Crystal; Space group; System; Theory; Result; experiment
CoTeO3F; P2_1/c, #14; -; PBE+U; "a-axis length 5.012 Å; cell length b 5.112 Å; cell length c 13.00 Å; conventional-cell β 107.0 degrees"; -
tetragonal PbTiO3; P4mm; +1.2% uniaxial strain along [001]; DFT-PBE; "a-axis length 3.829 Å; cell length c 4.823 Å; volumetric mass density 7.117 g/cm^3; avg. NN distance r_NN 1.990 Å; distance from titanium to the closest atom in its first coordination shell 1.742 Å; longest Ti–neighbour distance in the first coordination sphere 1.742 Å"; "unstrained PbTiO3 (P4mm): density = 7.9 g/cm³ (single crystal); unstrained PbTiO3 (tetragonal perovskite, P4mm): a = 3.9, c = 4.142 Å (298 K, X-ray powder diffraction)"
Fe5ZnO8; F-43m, #216; -; DFT-PBE; "a-axis length 8.463 Å; volumetric mass density 5.178 g/cm^3; avg. NN distance r_NN 1.964 Å"; -
Bi2CoNiO6; P4mm, #99; uniaxially strained by +1% along [001]; rev-vdW-DF2; "a-axis length 3.704 Å; cell length c 8.510 Å; volumetric mass density 8.983 g/cm^3; avg. NN distance r_NN 1.983 Å; distance from cobalt to the closest atom in its first coordination shell 1.831 Å; longest Co–neighbour distance in the first coordination sphere 1.879 Å"; -